r²SCAN run on a-Ga-Zn-O (cation ratio Ga:Zn = 1:2), O atom (of a hydroxyl; neighbours Ga at 1.87 Å (which has 3 O), Zn at 2.03 Å (4 O), Zn at 2.15 Å (4 O); H at 1.020 Å; 1.02 Å from the defect) at an O vacancy holding two H (charge +2; as one H on metal and a hydroxyl; the missing O was bonded to 2 Ga and 1 Zn; nearest metals Ga at 1.8 Å, Ga at 1.9 Å, Zn at 2.3 Å, Zn at 2.7 Å and Zn at 3.6 Å) (remark: such values missed their lab check; a learned potential made the glass; the sign means little, as η is near 1) finished: nuclear quadrupole coupling constant C_Q of ¹⁷O = 4.32 MHz, quadrupolar asymmetry = 0.84
HSE06 at r2SCAN's lattice run on β-Si3N4 (space group P63/m), Ti on Si's site next to interstitial H, charge -2, Cs symmetry, local vibrational mode: the 2nd highest of 7 finished: harmonic vibrational frequency (84-site supercell, single k-point) = 1638 1/cm
r²SCAN run on 4H-silicon carbide, F_i–Si_C pair, 4H polytype, charge +1, Cs symmetry, atom: the defect's F, with 2 Si as neighbours finished: on-site force constant along the stiffest axis (all other atoms fixed) = 45.4 eV/Å², middle eigenvalue of the on-site force-constant matrix with all other atoms held fixed = 7.69 eV/Å², self-force constant along the softest principal axis with the rest of the lattice frozen = 4.60 eV/Å²
optB88-vdW//rev-vdW-DF2 run on niobium disilicide (space group P6_422, hexagonal), (10-12) facet, outer planes as cut: NbSi/Nb/NbSi/Si at depths of 0.0/0.5/0.9/1.3 Å (remark: not checked against measurements) finished: work function = 4.03 eV [measured: NbSi2 (P6222): work function 4.19 eV (298 K)]
HSE06 on r2SCAN geometries run on an extra Ni atom in amorphous SiO2, charge +1, mean over cells (remark: the same calculation in r2SCAN missed its lab check; a learned potential made the glass) finished: energy barrier to migrate 10 Å from the most stable site = 0.73 eV
HSE06 on r2SCAN+rVV10 geometries run on 5-layer WS2 slab with the stacking sequence AbA BcB AbA CaC AcA, bottom-up stacking notation, uppercase anions (remark: not checked against measurements) finished: valence band maximum at the Γ point with respect to the top-surface vacuum level = -5.467 eV, contribution of layer 1 from the bottom to the valence band maximum = 9 %, contribution of layer 2 from the bottom to the valence band maximum = 38 %, contribution of layer 3 from the bottom to the valence band maximum = 36 %, contribution of layer 4 from the bottom to the valence band maximum = 14 %, contribution of layer 5 from the bottom to the valence band maximum = 2 %
r2SCAN with a full core hole run on amorphous In-Ga-Zn oxide (In:Ga:Zn = 4:2:3), O atom (neighbours Ga at 1.79 Å (which has 4 O), Zn at 2.03 Å (4 O), In at 2.06 Å (5 O); 2.32 Å from the defect) at an O vacancy (charge +2; the missing O was bonded to 2 In, 1 Ga and 1 Zn; nearest metals Ga at 2.1 Å, In at 2.4 Å, In at 2.5 Å, Zn at 2.7 Å and In at 3.0 Å), 1 eV broadening, energy scale calibrated to ZnO's measured peak (remark: such values missed their lab check; a learned potential made the glass) finished: oxygen K-edge photoabsorption onset (defined by σ reaching 0.25 Mb) = 531.91 eV, absorption-weighted mean photon energy ⟨E⟩ at the O K edge from 528 to 548 eV = 538.53 eV, position of the 1st of 2 absorption peaks at the O K edge = 535.2 eV, photon energy of O K-edge absorption peak 2 of 2 = 546.8 eV
PBEsol on r2SCAN geometries run on indium nitride (space group P6_3mc, hexagonal), glide on (10-10) with slip vector 1/3[-12-10], slip plane in the smaller of the interplanar spacings, 1.02 Å (remark: not checked against measurements) finished: unstable stacking energy, atoms relaxed laterally as well as along the fault normal = 2085 mJ/m²
RPBE run on Ti adatom on Al-terminated Cmmm Al2Ti(110), ideal cleavage, energetically preferred termination, b > a (remark: not checked against measurements; its lowest form is Ti on Al's site plus Al adatom; uses lower magnetic states in which it wasn't relaxed; this ideal face wouldn't be stable in equilibrium) finished: effective formation energy with chemical potentials set by the stoichiometric bulk crystal at 300 °C = 0.67 eV
ωB97M-V//ωB97X-D3(BJ) run on gas-phase dissociation CoCl2(PMe3)⁻ → CoCl(PMe3)⁻ + Cl (remark: not checked against measurements; a ground state's spin is unsure) finished: energy change on dissociation at 0 K = 5.03 eV
r2SCAN+rVV10 run on wz-AlN:Zn,Ti with 8.33% Zn and 8.33% Ti as percentages of all cation sites, (0001) thin film under +2% biaxial strain, one quasirandom Al40Zn4Ti4N48 supercell (remark: this method missed its lab check) finished: electromechanical coupling coefficient k_t² = 14.4 %
transition-state theory with Eckart tunneling on ωB97M-V//ωB97X-D3(BJ) run on gas-phase formation of Al(SiCl3)(CH3)2 and H2 from AlH(CH3)2 and SiHCl3 by silylation (remark: not checked against measurements) finished: log10 of the per-collision reaction probability at 100 °C in the high-pressure limit = -19.0, log10 of the per-collision reaction probability at 200 °C in the high-pressure limit = -16.2, log10 of the per-collision reaction probability at 300 °C in the high-pressure limit = -14.4, log10 of the per-collision reaction probability at 400 °C in the high-pressure limit = -13.0
r2SCAN-D4/SMD//B3LYP-D4 run on reaction of F⁻ with the SiGe oxide cluster model Si(OH)3-OGe(OH)3 that breaks the Si–O bond in aqueous solution, 1 M etchant, 3 more waters treated explicitly, associative channel (remark: this method missed its lab check) finished: complexation free energy at 25 °C (reactant complex minus separated reactants) = -10.7 kJ/mol, Gibbs free energy change at 25 °C from the separated reactants to transition state 1 (Si-F bond-forming step) = 25.5 kJ/mol, Gibbs free energy of the intermediate (adduct) relative to the separated reactants at 25 °C = 4.4 kJ/mol, ΔG(isolated reactants → transition state 2) for cleavage of the Si–O bond at 25 °C = 39.0 kJ/mol, G_rel of the product complex (25 °C, reference: infinitely separated reactants) = 7.0 kJ/mol
PBE0-D3(BJ)/SMD//B3LYP-D4 run on the aqueous cleavage of the Si-O bond of Si(OH)2-O in the ring Si(OH)2O(Si(OH)2O) (a cluster model of strained SiO2) by H3PO4, 3 further explicit waters, etchant at 1 mol/L, an alternative to the lowest path found, associative path (remark: this method missed its lab check; a structure keeps a stray imaginary mode) finished: largest free energy barrier at 25 °C measured from the reactants or any preceding minimum = 18.7 kJ/mol
rev-vdW-DF2 run on 3-layer stack of α-In2Se3 (fourfold side down) in AbBcA CbBaC AbBcA stacking, bottom-up stacking notation, uppercase anions (remark: not checked against measurements; rough, as the gap is nearly or fully closed) finished: Ev vs. top-surface vacuum level = -6.480 eV, energy of the conduction band bottom with the top-side vacuum level set to zero = -6.562 eV
r²SCAN run on tungsten, geometry optimized at the r²SCAN level finished: product of bulk resistivity and electron mean free path, ρ₀λ, for constant mean free path = 8.89 ×10⁻¹⁶ Ω m²
r²SCAN run on Al (space group Fm-3m), free-standing 0.45 nm diameter [111] nanowire, 7 atoms per repeat finished: Fermi-level DOS per atom = 0.207 states/(eV atom)
ωB97M-V//ωB97X-D3(BJ) run on gaseous IrOCl, name: chlorooxoiridium (remark: not checked against measurements) finished: vertical IP = 10.15 eV, IE_ad = 10.07 eV, VEA = 2.42 eV
transition-state theory on rev-vdW-DF2//r2SCAN+rVV10 run on bare NiSi(010) surface, indexed in Pnma with b as the shortest axis, reaction HfCl4 → HfCl3* + Cl* at a full inhibitor layer of butanethiol (bound by BuSH → C4H9S* + H*; 4.4 per nm²), less one molecule per cell,, 1.13 nm² supercell, gas pressure 10 Pa (remark: not checked against measurements; a higher saddle may lie on the way; other bonds change too; the reference layer relaxed to a lower form; the slab has a lower form; with estimated vibrations) finished: common logarithm of the forward reaction rate coefficient (per second, from the adsorbed state) at 250 °C = 4.3
r²SCAN run on the Σ5 (210)[001] symmetric tilt grain boundary in fcc Cu, pulled along its normal at 0 K with the lateral lattice held, 30-site bicrystal 3.6 Å across at its narrowest with boundaries 12 Å apart, 520 eV cutoff (remark: not checked against measurements; usually a few % past an instability) finished: σ_ideal (peak normal tensile stress) = 19.5 GPa
transition-state theory on r2SCAN-D4//ωB97M-V run on gas-phase reaction RhCp(chd) + NH3 → Rh(NH2)(chd) + CpH, chd: 1,3-cyclohexadiene (remark: not checked against measurements; the saddle lies below the separated products; the barrier from the reactants' complex may be much higher) finished: log10 of the effective first-order rate constant in s⁻¹ for 100 Pa of coreactant at 200 °C = -12.8, log10 of the effective first-order rate constant in s⁻¹ for 100 Pa of coreactant at 300 °C = -10.2, log10 of the effective first-order rate constant in s⁻¹ for 100 Pa of coreactant at 400 °C = -8.3
r²SCAN run on amorphous InGaZnO4 of low density (5.53 g/cm³), O atom (neighbours In at 2.06 Å (which has 6 O), In at 2.14 Å (5 O), In at 2.16 Å (6 O), In at 2.42 Å (6 O)), defect-free, quenched sample 4 (remark: not checked against measurements; a learned potential made the glass) finished: initial-state O 1s core-level binding energy shift relative to the O average in the defect-free film = -0.07 eV
HSE06 run on Si_Hf in an amorphous-HfO2 stack with TaN(001) electrodes on both sides, N = 8.0×10¹³ cm⁻², 2.4 Å from the electrode's outermost plane at interface 1, site with 1 N and 6 O bonds (remark: one site in one model) finished: ΔN_Bader of the electrode due to the defect (positive for electrons gained) = 1.35, Bader partial charge of Si = 3.25 e
HSE06 on r2SCAN geometries run on amorphous In-Ga-Zn-O (In:Ga:Zn = 3:1:1), O atom (bonded to 3 In and 1 Ga; 3.84 Å from the defect) at an O vacancy holding one H (charge +1; as H on metal; the missing O was bonded to 2 In and 2 Zn; nearest metals Zn at 2.0 Å, In at 2.1 Å, In at 2.4 Å, Zn at 2.6 Å and Zn at 3.1 Å) (remark: such values missed their lab check; a learned potential made the glass) finished: nuclear quadrupole coupling constant C_Q of ¹⁷O = 3.37 MHz